1. Rh5FeMg4(101) slab (#123), slab thickness = 6.0 Å: DFT (PBEsol) work function 3.9 eV
2. Y2OBr2, neutral V(Y) (13-fold site) in a sheet, 20-atom simulation cell: r2SCAN meta-GGA height between the outermost atoms 6.779 Å, largest shift of a host atom 2.644 Å
3. InNi5P (#123), neutral V(In), 28-atom simulation cell: r2SCAN meta-GGA mean outward shift of the defect site's first shell of neighbours -0.099 Å, largest shift of a host atom 0.180 Å
4. alpha-Pd3Nb, Ru(Pd) (site 2 of 2), sublattice concentration 1/27: r2SCAN+rVV10 density of states within about 0.4 eV of the Fermi level 0.490 states/eV per atom
5. Ni2PuSi2 (#139): DFT (PBEsol) lattice constant a 3.874 Å, lattice constant c 9.686 Å
6. Hf2Co3Si4 (P21/c): DFT (PBEsol) density of states within about 0.4 eV of the Fermi level 0.483 states/eV per atom, shear modulus (Hill average) 114.5 GPa, Young's modulus (Hill average) 289.9 GPa, Poisson's ratio (Hill average) 0.266, longitudinal speed of sound in a polycrystal 6.236 km/s, transverse speed of sound in a polycrystal 3.522 km/s
7. SnCuAg(100) slab (#139), slab thickness = 8.2 Å: r2SCAN meta-GGA (remark: doubtful: the cells may differ in a second way, such as a distortion that only some of them made, so their differences needn't come from the stated change) density of states within about 0.2 eV of the Fermi level 0.344 states/eV per atom
8. Sn4Co (#125): DFT (PBEsol) volume 22 Å³/atom
9. ZnCd3S3Te (#8), Cu(Zn), sublattice concentration 1/4: vdW-DF3-opt1 theoretical gap between filled and empty levels 0.000 eV
10. AlZr3C (#63), Hf(Zr) (15-fold site), sublattice concentration 1/18: PET-OMat-S (machine-learned potential) substitution energy 0.0 eV
11. ZnCdMg2Se4(100) slab (#121), slab thickness = 14.8 Å: HISS theoretical smallest direct gap 1.858 eV
12. Zn3HgS3Te (#156), P(S) (next to 3 Hg and 1 Zn), sublattice concentration 1/12: r2SCAN+D3(BJ) substitution energy 1.3 eV